Within r2SCAN+rVV10, the band of the O-H stretch of OH bonded to Si (one mode per cell) at the reacting site after the step O-HfI3* + H2S → O-HfI2(SH)* + HI (earlier: HfI4 binds at O-H and loses I as HI) on α-cristobalite SiO2(101) with 4.9 single silanols per nm² (1.6 nm² cell) (remark: such values missed their lab check in r2SCAN+rVV10; the product may have lower forms) is found to have a harmonic wavenumber of 3803 cm-1, an anharmonic wavenumber (Morse estimate) of 3613 cm-1 and a harmonic wavenumber with D in place of H of 2770 cm-1.

Within r2SCAN+rVV10, the band of the bend of OH bonded to two Hf and Mo (the higher in wavenumber of 2 such; one mode per cell) at the reacting site before the step O-H* + O-MoO2Cl* → (O)2MoO2* + HCl (earlier: MoO2Cl2 binds at O-H and loses Cl as HCl) on hydroxylated m-HfO₂(001) with 7.6 bridging OH/nm² (cell area 1.1 nm²) (remark: such values missed their lab check in r2SCAN+rVV10) is found to have a harmonic wavenumber of 789 cm-1.